First-principles data

ordered Fe3Sn0.5Ge0.5 [P4/mmm] by r2SCAN (remark: without LO-TO splitting) -> highest-frequency Γ mode without LO–TO splitting 285 1/cm
VRuPt2 [P4/mmm], lattice fixed to that of VFePt2 by MS0 -> DOS near E_F (about ±0.2 eV) 0.920 states/eV per atom, average Fermi velocity 3.268 10⁵ m/s
ordered CdS0.5Se0.5 [R3m], +3% biaxial strain parallel to (0001), zero out-of-plane strain by PBEsol+D3(BJ) -> computed band gap 0.61 eV
Zr3RhGa3Ge2 [P-62m] by LDA (remark: doubtful: it includes the strain energy of another functional's geometry) -> enthalpy of formation -0.70 eV per atom
wurtzite beryllium sulfide by r2SCAN -> unit-cell parameter a 3.437 Å, cell length c 5.666 Å, calculated density 2.353 g/cc, average nearest-neighbor distance ⟨d_NN⟩ 2.109 Å, min. Be–1NN distance 2.109 Å, longest Be bond length in the first coordination shell 2.119 Å; vs experiment: BeS (ZnS type, F-43m): density = 2.36 g/cm³
RbZnBiF6 [P312] by PET-MAD-S 1.6 (machine-learned potential) -> bulk modulus B 30 GPa
Zn2LaInSi [I4mm] by PET-OMat-S (machine-learned potential) (remark: without LO-TO splitting) -> highest-frequency Γ mode without LO–TO splitting 281 1/cm
ordered Hf0.5Zr0.5MnFeP2 [C222] by HSE06 -> enthalpy of formation -0.39 eV per atom
TlCoF6 [R-3] by r2SCAN+rVV10 -> enthalpy of formation -2.06 eV per atom
bismuth metasilicate (Bi2SiO5) [Cmc2_1], applied [001]–[010] shear of +2.4% by PBEsol -> static ε_r 30.6; vs experiment: unstrained Bi2SiO5 (orthorhombic, Cmc21): static permittivity = 30
PtPd2NiGe2 [P-4m2] by r2SCAN -> enthalpy of formation -0.46 eV per atom
TaPt3 [Pm-3m] by PET-OMat-S (machine-learned potential) -> Voigt–Reuss–Hill shear modulus 60.45 GPa, VRH-averaged elastic modulus E 169.2 GPa, C11 341.9 GPa, C12 251.3 GPa, C44 73.33 GPa, Voigt-Reuss-Hill Poisson ratio ν_VRH 0.400
SrRhZn [Imma] by revTPSS -> DOS near E_F (about ±0.2 eV) 0.473 states/eV per atom
SnZnSe2 [P6_3mc] by LDA -> volume per atom 24.8 A^3/atom
AgCd2AlTe4 [I-42m], 6 GPa by r2SCAN+D3(BJ)-ATM -> average high-frequency dielectric constant 7.525, mean long-wavelength refractive index 2.743
BeCuAgSnTe4 [I-4] by LAK (remark: doubtful: it includes the strain energy of another functional's geometry) -> energy relative to the composition-weighted average of BeCu2SnTe4 and BeAg2SnTe4 in their I-42m forms 4.998 meV atom⁻¹